Computed values

compound & functional & remark & result \\
\hline
I-42d CuInS2(103) on I-42d CuAlS2(103) & r2SCAN+rVV10 with dielectric-dependent hybrid r2SCAN band edges & not checked against measurements & valence-band edge of CuInS$_2$ above that of CuAlS$_2$ 0.53 eV; conduction-band edge of CuInS$_2$ above that of CuAlS$_2$ -1.75 eV \\
crystalline Hf$_3$WN$_4$ on top of amorphous HfO$_2$ & DFT-r2SCAN & a learned potential made the glass; this method failed its lab check & effective work function (EWF) 4.389 eV \\
film of Cu$_2$SiSe$_3$ (010) (Cc) on Lu$_2$WO$_6$ (001) (P2/c) & r2SCAN+rVV10 with HSE06 band edges & - & valence-band edge of Cu$_2$SiSe$_3$ above that of Lu$_2$WO$_6$ 3.23 eV; conduction-band edge of Cu$_2$SiSe$_3$ above that of Lu$_2$WO$_6$ -0.10 eV \\
double-layer TiNbSe$_4$ & r2SCAN+rVV10 & this method failed a lab check: work of separation & separation work 0.352 J/m² \\
InSe (0001) (P6$_3$/mmc) on InP (111)B (F$\bar{4}$3m) & r2SCAN+rVV10 & - & interface separation energy 0.35 J/m²; shortest interfacial contact distance 2.68 angstrom; dipole-induced potential shift at the interface -0.27 eV \\
Pd on InGaP2(110) & DFT-r2SCAN & - & interfacial energy -2.31 J/m² \\
In0.1875Al0.8125As0.4375P0.5625/AlAs0.6875P0.3125 on GaAs(001) & HSE06 with spin–orbit coupling & - & conduction-band edge of AlAs$_{0.6875}$P$_{0.3125}$ above that of In$_{0.1875}$Al$_{0.8125}$As$_{0.4375}$P$_{0.5625}$ -0.045 eV; valence-band edge of In$_{0.1875}$Al$_{0.8125}$As$_{0.4375}$P$_{0.5625}$ above that of AlAs$_{0.6875}$P$_{0.3125}$ -0.031 eV; computed E$_g$(In$_{0.1875}$Al$_{0.8125}$As$_{0.4375}$P$_{0.5625}$) 2.006 eV; computed E$_g$(AlAs$_{0.6875}$P$_{0.3125}$) 1.930 eV \\
SrZrO3/LaAl0.5Lu0.5O3 on LaAl0.5Lu0.5O3(001) & a dielectric-dependent hybrid with spin–orbit coupling & this method failed a lab check: barrier for electrons & conduction-band edge of LaAl$_{0.5}$Lu$_{0.5}$O$_3$ above that of SrZrO$_3$ 1.226 eV \\
Ru (0001)/LaInO$_3$ (100) interface & r2SCAN+rVV10 with HSE06 band edges & - & Schottky barrier Φ$_n$ 1.48 eV \\
TiAl$_3$ (001) (I4/mmm) on TiO$_2$ (112) (I4$_1$/amd) & r2SCAN+rVV10 & this method failed a lab check: work of separation & interface separation energy 2.10 J/m² \\
Ti$_2$Pd/CdTe (001) stack & r2SCAN with HSE06 band edges & this method failed its lab check & Schottky barrier Φ$_n$ 0.16 eV; Schottky barrier Φ$_p$ 1.09 eV \\
CaGa$_4$O$_7$ (20$\bar{1}$) (C2/c) on Bi$_2$Te$_3$ (0001) (R$\bar{3}$m) & r2SCAN+rVV10 & - & interface separation energy 0.08 J/m²; shortest interfacial contact distance 2.72 angstrom; dipole-induced potential shift at the interface 0.92 eV \\